Simulation summary

rev-vdW-DF2 gives the surface step BHOC(CF3)(CHC(CF3)(O))* → BOC(CF3)(CHC(CF3)(O))* + H* on the Rh(100) surface (remark: not checked against measurements) an energy of reaction with all species adsorbed separately of -0.78 eV.
rev-vdW-DF2 gives CH3N(CH2)CH2CH2N(CH3)CH3 transfer from adsorbed Ni(CH3N(CH2)CH2CH2N(CH3)CH3)Cl2 to the Al-terminated Ni2Al3(10-11) surface to leave adsorbed NiCl2 (remark: this method puts whole depositions too far uphill) an energy of reaction with all species adsorbed separately of -0.43 eV.
optB88-vdW//rev-vdW-DF2 predicts that the reaction AlH2(Cp)* → AlH2* + (Cp)* on Al/Cu-terminated η2-CuAl(001) (axes b < c < a) (remark: this method puts whole depositions too far uphill) has an energy of reaction with all species adsorbed separately of -0.15 eV.
optB88-vdW//rev-vdW-DF2 predicts that the reaction SiN(C(CH3)(NCH3))(CH3)* → Me-amd* + Si* on Co/Si-terminated CoSi2(110) (Me-amd: N,N'-dimethylacetamidinate) (remark: not checked against measurements) has an energy of reaction with all species adsorbed separately of 0.04 eV.
RPBE//rev-vdW-DF2 gives Al(N(CH3)2)Br* → Al(N(CH3)2)* + Br* on the Al-terminated D0_23-ZrAl3(110) surface (remark: this method puts whole depositions too far uphill) an energy of reaction with all species adsorbed separately of 0.34 eV.
RPBE//rev-vdW-DF2 predicts that the OH* → H* + O* elementary step on the (112) facet of tetragonal WSi2 (Si termination, 14.5 O/nm² precoverage) (A = 1.24 nm²) (remark: not checked against measurements; the surface itself rearranges; the layer rearranges into a higher form than its reference, and a lower one may exist; the layer rearranges into a lower form than its reference; the layer has a lower arrangement that the search missed; may include a further rebuilding of the surface) has an energy of reaction with all species adsorbed separately of 0.15 eV.
rev-vdW-DF2//r2SCAN+rVV10 predicts that the etch step F(g) → F (on its neighbour Si), with the surface's Si-Si parted (the first reaction of F• near the Si-Si back bond of (*Si)2(*SiH)SiF) on mono-H-terminated Si(100)-(2×1) (one H bonded to each dimer atom) (cell area 1.18 nm²) (remark: not checked against measurements; its electronic state is in doubt) has a ΔE_rxn (separated reactants → product) of -3.64 eV.
rev-vdW-DF2//r2SCAN+rVV10 gives the etch step F2(g) → 2 F (each on 2 Zn) (F2 breaking its F-F bond) on clean wurtzite ZnO(10-10) surface (in-plane cell area of 1.34 nm²) (remark: not checked against measurements) a ΔE (separated reactants → product) of -3.84 eV.
RPBE//rev-vdW-DF2 gives the reaction Ru(C2H5)Cl3* → Ru(C2H4)Cl3* + H* on Al/Ru-terminated RuAl(110) (remark: this method puts whole depositions too far uphill) an energy of reaction with all species adsorbed separately of -0.10 eV.
r2SCAN+rVV10 gives the reaction TiCl4 → TiCl3* + Cl* (dissociative adsorption) on adsorbate-free Nb(110) (surface supercell of 1.23 nm²) (remark: not checked against measurements; a structure isn't fully relaxed) a reaction energy ΔE, separated reactants → product of -4.38 eV and an energy change from the separated reactants to the product, at the best site located of -4.86 eV.
rev-vdW-DF2 on r2SCAN+rVV10 geometries gives the reaction Y-O + HCl → Y-Cl + H-O of one molecule with one Y-O bond in Y2O3 (amorphous) (single reaction site picked for a low TS: breaking bond 2.32 Å, first shell of attacked Y 6 O, first shell of leaving O 3 Y, angles to the bond at leaving atom 96° and 131°) (remark: the same calculation in r2SCAN+rVV10 missed its lab check on reaction energies; a learned potential made the glass; other bonds change too; the search is unsure in glasses with a metal; the molecule falls apart with no barrier) a ΔE_r with respect to the isolated gas molecule and the empty glass host (exothermic if < 0) of -1.09 eV.
HSE06-D3(BJ)//r2SCAN+rVV10 with a ωB97M-V cluster correction gives the etch step (*Ge)2(*GeBr)GeBr + Br(g) → Ge-Br-Ge, with the radical bridging the two atoms whose bond has parted (Br• breaking the Ge-Ge dimer bond) on mono-Br-terminated Ge(100)-(2×1) (one Br bonded to each dimer atom) (cell area 1.28 nm²) (remark: not checked against measurements; without the halogen atom's spin-orbit coupling) a ΔE_rxn (separated reactants → product) of -0.78 eV.
r2SCAN+rVV10//rev-vdW-DF2 gives the step HCOOH* → HCOO* + H* on DMPD-precovered Ru(10-15) (1.2 DMPD/nm²) (1.69 nm² cell, dmpd: 2,4-dimethylpentadienyl) (remark: not checked against measurements) an energy of reaction with all species adsorbed separately of -1.32 eV.
r2SCAN+rVV10//rev-vdW-DF2 gives the reaction CH3C(O)2CHC(CH2)O* + O* → CH3C(O)2CHC(CH)O* + OH* on Ir(100) (remark: not checked against measurements) an energy of reaction with all species adsorbed separately of -0.05 eV.
rev-vdW-DF2 predicts that the reaction Al(EtCp)Cl* → Al(EtCp)* + Cl* on Al-terminated NiAl(100) (remark: this method puts whole depositions too far uphill; an adsorbate's ring lies on the surface, and has nearly left its metal) has an energy of reaction with all species adsorbed separately of -0.11 eV.
r2SCAN+rVV10 gives the etch step (*O)SiF3 + HF(g) + HF(g) → *OH + HF(g) + SiF4(g) (HF breaking the last Si-O back bond, with a second HF as the proton's relay; once the site has reacted with 2 HF) on (101) face of α-cristobalite SiO2 carrying 4.9 NH2 per nm² (in-plane cell area of 1.63 nm²) (remark: not checked against measurements; the surface is metastable, as it has a lower form) a ΔE_rxn with reactants and products at infinite separation of 0.11 eV, a ΔE_rxn (separated reactants → separated products, best site found) of -0.06 eV and a reaction energy from separated reactants to adsorbed products of -1.06 eV.
optB88-vdW//rev-vdW-DF2 predicts that the surface reaction SiI2N(CH3)2* → N(CH3)2* + SiI2* on C54 TiSi2(131) (Si/Ti termination, a < b < c setting) (remark: not checked against measurements; an adsorbate has partly split) has an energy of reaction with all species adsorbed separately of 0.15 eV.
r2SCAN+rVV10//rev-vdW-DF2 gives MoF5* + H* → MoF4* + HF* on Mo/Si-terminated tetragonal MoSi2(110) (remark: this method puts whole depositions too far uphill) an energy of reaction with all species adsorbed separately of 0.28 eV.
r2SCAN+rVV10//rev-vdW-DF2 gives SiF2I2(a) → SiFI2(a) + F(a) on Ti5Si3(0001)-Si/Ti (remark: not checked against measurements; run without spin, with rev-vdW-DF2's change with spin added; the program warned about an electronic state; an adsorbate has partly split) an energy of reaction with all species adsorbed separately of -1.67 eV.
rev-vdW-DF2 gives SiH4* + F* → SiH3* + HF* on Mo(321) predosed to 10.8 F per nm² (A = 1.11 nm²) (remark: not checked against measurements; the layer rearranges into a higher form than its reference, and a lower one may exist; an adsorbed state may be short-lived; it may split as it lands) an energy of reaction with all species adsorbed separately of 0.46 eV.
PBE0-D3(BJ) on r2SCAN+rVV10 geometries predicts that the reaction Si-O + HCl → Si-Cl + H-O of one molecule with one Si-O bond in borosilicate glass with four B to 15 Si (modelled as Si30B8O72) (at one 1.62 Å bond picked for a low transition state, with the attacked Si bonded to 4 O, and the leaving O to 1 B and 1 Si at an angle of 136° to the bond) (remark: the same calculation in r2SCAN+rVV10 missed its lab check on reaction energies; the glass is a bond-switching model) has a ΔE_r with respect to the isolated gas molecule and the empty glass host (exothermic if < 0) of 0.09 eV.
optB88-vdW//rev-vdW-DF2 gives the reaction HCN* → CH* + N* on Si-terminated NbSi2(10-12) precovered with 2.0 N per nm² (1.53 nm² cell) (remark: not checked against measurements; the surface itself rearranges; the search may have missed a lower arrangement of the layer) an energy of reaction with all species adsorbed separately of -0.76 eV.
rev-vdW-DF2 on r2SCAN+rVV10 geometries predicts that the reaction Ga-O + HCl → Ga-Cl + H-O of one molecule with one Ga-O bond in InGaZnO4 (amorphous) (one representative site: d(Ga–O) = 1.84 Å, attacked Ga neighbors 4 O, leaving O neighbors 2 Ga + 1 Zn, ∠Ga–O–X = 115°, 122° from this bond) (remark: the same calculation in r2SCAN+rVV10 missed its lab check on reaction energies; a learned potential made the glass; other bonds change too; the search is unsure in glasses with a metal; the molecule falls apart with no barrier; the attacked bond doesn't fully break; includes a lasting rearrangement of the glass) has a ΔE_r with respect to the isolated gas molecule and the empty glass host (exothermic if < 0) of 1.43 eV.
PBE0-D3(BJ) on r2SCAN+rVV10 geometries predicts that the reaction S-S + H2O → S-OH + H-S of one molecule with one S-S bond in amorphous GeS2 (at one 2.05 Å bond picked as typical, with the attacked S bonded to 1 S and 1 Ge, and the leaving S to 1 S and 1 Ge at an angle of 101° to the bond) (remark: the same calculation in r2SCAN+rVV10 missed its lab check on reaction energies; a learned potential made the glass) has a ΔE_r with respect to the isolated gas molecule and the empty glass host (exothermic if < 0) of 0.77 eV.